Simulation summary

c-C(CHCH2)CHCHCHCH/Ru(10-11) by rev-vdW-DF2 -> net Bader charge on the adsorbate -0.66 e, work function change on adsorption (one adsorbate per 0.93 nm²) -1.00 eV, highest harmonic wavenumber of the adsorbate 3074 cm-1
phenol adsorbed on bare Rh(111), not dissociated, surface concentration 1.01E14 cm-2 by r2SCAN+rVV10 -> net Bader charge on the adsorbate -0.16 e, work function change on adsorption -0.97 eV
AlMe2F adsorbed on α-cristobalite SiO2(101) with 4.9 single silanols per nm², not dissociated, surface concentration 0.61E14 cm-2 by r2SCAN+rVV10 -> net Bader charge on the adsorbate 0.03 e, vacuum level shift on adsorption 0.12 eV
ZrCp(NMe2)3 adsorbed on Mo(110), with half a layer of O in threefold hollows (2×1), not dissociated, surface concentration 0.89E14 cm-2 by r2SCAN+rVV10 (remark: at best metastable, as a reacted form is lower in r2SCAN+rVV10) -> net Bader charge on the adsorbate 0.26 e, work function change on adsorption -1.56 eV
O* on EtCp-precovered Ir(111) (1.9 EtCp/nm²), 1.61 nm² surface supercell by rev-vdW-DF2 -> net Bader charge on the adsorbate -0.82 e, work function change on adsorption 0.05 eV, highest harmonic wavenumber of the adsorbate 482 cm-1
MeOH adsorbed on Si(111), with one CH3 on each top Si atom, not dissociated, surface concentration 0.87E14 cm-2 by r2SCAN+rVV10 -> net Bader charge on the adsorbate 0.00 e, vacuum level shift on adsorption -0.07 eV
Mo(N(CH3)2) adsorbed on Si-terminated tetragonal MoSi2(112) by rev-vdW-DF2 -> net Bader charge on the adsorbate -0.47 e, work function change on adsorption (one adsorbate per 1.24 nm²) -0.69 eV, highest harmonic wavenumber of the adsorbate 3014 cm-1
SiH2SiH2 adsorbed on the Si-terminated C54 TiSi2(111) surface by rev-vdW-DF2 -> net Bader charge on the adsorbate -0.17 e, work function change on adsorption (one adsorbate per 1.36 nm²) 0.01 eV, highest harmonic wavenumber of the adsorbate 2111 cm-1
HNMe2 adsorbed on bare TiN(100), coverage 0.86 per nm², intact by r2SCAN+rVV10 -> net Bader charge on the adsorbate 0.00 e, work function change on adsorption -0.56 eV
SiH3(NMe2) adsorbed on θ-TaN(0001), with a full layer of NH in the places of the next N, coverage 1.12 per nm², intact by r2SCAN+rVV10 (remark: an idealized termination) -> net Bader charge on the adsorbate 0.01 e, work function change on adsorption -0.10 eV